DFT results

LaScRuO6 in P312 by r2SCAN → EFG Vzz (La) -7.06 ×10²¹ V/m², asymmetry parameter η of the La EFG tensor 0.00, magnitude of e²qQ/h at the La site 35.2 MHz, highest pure quadrupole resonance frequency of lanthanum 7.53 MHz, EFG Vzz (Sc) 1.27 ×10²¹ V/m², asymmetry parameter η of the Sc EFG tensor 0.00
Y8InAl2 in Immm by r2SCAN → EFG Vzz (In) -3.56 ×10²¹ V/m², asymmetry parameter η of the In EFG tensor 0.07, magnitude of e²qQ/h at the In site 66.4 MHz, highest pure quadrupole resonance frequency of indium 11.1 MHz, EFG Vzz (Al) 1.59 ×10²¹ V/m², asymmetry parameter η of the Al EFG tensor 0.88
Cu2InSeS2 in Cc by r2SCAN → EFG Vzz (In) 4.24 ×10²¹ V/m², asymmetry parameter η of the In EFG tensor 1, magnitude of e²qQ/h at the In site 79.1 MHz, highest pure quadrupole resonance frequency of indium 12.1 MHz, EFG Vzz (Se) -11.3 ×10²¹ V/m², asymmetry parameter η of the Se EFG tensor 0.40
YMgPt2Al2 in P-3m1 by r2SCAN → EFG Vzz (Y) -3.58 ×10²¹ V/m², asymmetry parameter η of the Y EFG tensor 0.00, EFG Vzz (Mg) 0.00 ×10²¹ V/m², EFG Vzz (Al) 3.16 ×10²¹ V/m², asymmetry parameter η of the Al EFG tensor 0.00, magnitude of e²qQ/h at the Al site 11.2 MHz
ZnNiF6 in R-3 by r²SCAN+U → EFG Vzz (Zn) -0.84 ×10²¹ V/m², asymmetry parameter η of the Zn EFG tensor 0.00, magnitude of e²qQ/h at the Zn site 2.49 MHz, highest pure quadrupole resonance frequency of zinc 0.748 MHz, EFG Vzz (Ni) 0.166 ×10²¹ V/m², asymmetry parameter η of the Ni EFG tensor 0.00
Sr2AgAu6Al in C2/m by r2SCAN → EFG Vzz (Sr) 1.50 ×10²¹ V/m², asymmetry parameter η of the Sr EFG tensor 0.04, magnitude of e²qQ/h at the Sr site 11.1 MHz, highest pure quadrupole resonance frequency of strontium 1.85 MHz, EFG Vzz (Ag) -12.5 ×10²¹ V/m², asymmetry parameter η of the Ag EFG tensor 0.46
AgMn4O8 in C2/m by r²SCAN+U → EFG Vzz (Ag) -3.93 ×10²¹ V/m², asymmetry parameter η of the Ag EFG tensor 0.30
PbU2S5 in P21/c by r2SCAN → EFG Vzz (Pb) -18.5 ×10²¹ V/m², asymmetry parameter η of the Pb EFG tensor 0.50